Computed values

Formula; Space group; Case; Theory; Remark; Result
4H-silicon carbide; #186; defect pair of a vacant C site and H in an interstitial position, 4H polytype, charge 0, spin 1/2, on the quasi-cubic site of C, about Cs symmetry, nucleus: H with 2 Si at 1.56 to 1.75 Å, part of the defect, 1.75 Å from the atom with the most spin; PBEsol on HSE06 geometries; -; "isotropic ¹H hyperfine coupling a -30.6 MHz; axial ¹H hyperfine coupling b (A∥ = a + 2b) 17.3 MHz; net spin on the atom (in its Voronoi cell) 0.140 electrons"
baddeleyite-type hafnium oxide; -; H in an interstitial position, charge 0, spin 1/2, about C1 symmetry, nucleus: H with 1 O at 1.80 Å and 2 Hf at 2.13 to 2.50 Å, part of the defect and with the most spin; r2SCAN on HSE06 geometries; this charge is never the stable one; "isotropic ¹H hyperfine coupling a 1141 MHz; axial ¹H hyperfine coupling b (A∥ = a + 2b) 6.35 MHz; net spin on the atom (in its Voronoi cell) 0.595 electrons"
sinoite (disilicon dinitride oxide); -; defect pair of an Al-for-Si substitution and H in an interstitial position, charge +1, spin 1/2, about C1 symmetry, nucleus: H with 1 N at 1.03 Å, part of the defect, 3.11 Å from the atom with the most spin; HSE06; -; "isotropic ¹H hyperfine coupling a -0.33 MHz; axial ¹H hyperfine coupling b (A∥ = a + 2b) 1.80 MHz; net spin on the atom (in its Voronoi cell) 0.000 electrons"
zinc-blende Si0.5Ge0.5; #216; defect pair of a vacant Si site and H in an interstitial position, an ordered alloy, charge -1, spin 1, about C3v symmetry, nucleus: H with 1 Ge at 1.53 Å, part of the defect, 2.71 Å from the atom with the most spin; PBEsol on HSE06 geometries; -; "isotropic ¹H hyperfine coupling a -0.87 MHz; axial ¹H hyperfine coupling b (A∥ = a + 2b) 0.37 MHz; net spin on the atom (in its Voronoi cell) 0.052 electrons"
beta-silicon nitride; #176; defect pair of a vacant N site and H in an interstitial position, charge +1, spin 1/2, on the N site with 3 Si at a mean 1.73 Å, about Cs symmetry, nucleus: H with 1 Si at 1.54 Å, part of the defect, 2.18 Å from the atom with the most spin; DD-PBE0 on HSE06 geometries; this charge is never the stable one; "isotropic ¹H hyperfine coupling a 57.6 MHz; axial ¹H hyperfine coupling b (A∥ = a + 2b) 23.4 MHz; net spin on the atom (in its Voronoi cell) 0.210 electrons"
corundum (alumina); -; defect pair of a Si-for-Al substitution and H in an interstitial position, charge -1, spin 1/2, about C3 symmetry, nucleus: H with 1 Si at 1.41 Å and 1 Al at 1.77 Å, part of the defect, 1.41 Å from the atom with the most spin; PBEsol on HSE06 geometries; -; "isotropic ¹H hyperfine coupling a 18.1 MHz; axial ¹H hyperfine coupling b (A∥ = a + 2b) 4.45 MHz; net spin on the atom (in its Voronoi cell) 0.009 electrons"
monoclinic zirconia; #14; defect pair of a vacant O site and H in an interstitial position, charge -2, spin 1/2, on the O site with 4 Zr at a mean 2.21 Å, about C1 symmetry, nucleus: H with 2 Zr at 1.98 to 2.07 Å and 1 O at 2.27 Å, part of the defect, 3.49 Å from the atom with the most spin; PBEsol on HSE06 geometries; -; "isotropic ¹H hyperfine coupling a 0.29 MHz; axial ¹H hyperfine coupling b (A∥ = a + 2b) 1.54 MHz; net spin on the atom (in its Voronoi cell) 0.016 electrons"
diamond cubic Si; Fd-3m; Zn on Si's site next to interstitial H, charge 0, spin 1/2, about C1 symmetry, nucleus: H with 1 Si at 1.48 Å and 1 Zn at 1.75 Å, part of the defect, 3.23 Å from the atom with the most spin; HSE06; probably depends on the cell's size; "isotropic ¹H hyperfine coupling a -0.93 MHz; axial ¹H hyperfine coupling b (A∥ = a + 2b) -1.14 MHz; net spin on the atom (in its Voronoi cell) 0.012 electrons"
α-quartz SiO2; P3221; F on O's site next to interstitial H, charge +1, spin 1/2, about C1 symmetry, nucleus: H with 1 Si at 1.98 Å and 2 O at 2.25 to 2.27 Å, part of the defect and with the most spin; HSE06; this charge is never the stable one; "isotropic ¹H hyperfine coupling a 1351 MHz; axial ¹H hyperfine coupling b (A∥ = a + 2b) 7.24 MHz; net spin on the atom (in its Voronoi cell) 0.756 electrons; net s spin on the atom (in its PAW sphere) 0.361 electrons; net p spin on the atom (in its PAW sphere) 0.001 electrons"
w-aluminum nitride; -; defect pair of H in an interstitial position and a N interstitial, charge +1, spin 1/2, about C1 symmetry, nucleus: H with 1 N at 1.03 Å, part of the defect, 1.92 Å from the atom with the most spin; DD-PBE0 on HSE06 geometries; -; "isotropic ¹H hyperfine coupling a -14.9 MHz; axial ¹H hyperfine coupling b (A∥ = a + 2b) 8.85 MHz; net spin on the atom (in its Voronoi cell) 0.012 electrons"
IGZO (InGaZnO4); #10; defect pair of a vacant In site and H in an interstitial position, Ga and Zn ordered in rows, charge -1, spin 1/2, on the In site with 6 O at a mean 2.19 Å, about Cs symmetry, nucleus: H with 1 O at 0.97 Å, part of the defect, 3.57 Å from the atom with the most spin; r2SCAN on HSE06 geometries; -; "isotropic ¹H hyperfine coupling a 0.05 MHz; axial ¹H hyperfine coupling b (A∥ = a + 2b) 1.47 MHz; net spin on the atom (in its Voronoi cell) -0.001 electrons"
cubic diamond (carbon); -; defect pair of a C vacancy and H in an interstitial position, charge 0, spin 3/2, about C3v symmetry, nucleus: H with 1 C at 1.12 Å, part of the defect, 1.95 Å from the atom with the most spin; r2SCAN on HSE06 geometries; "a state with opposed spins is lower; not HSE06's ground state"; "isotropic ¹H hyperfine coupling a 1.54 MHz; axial ¹H hyperfine coupling b (A∥ = a + 2b) 7.12 MHz; net spin on the atom (in its Voronoi cell) 0.177 electrons"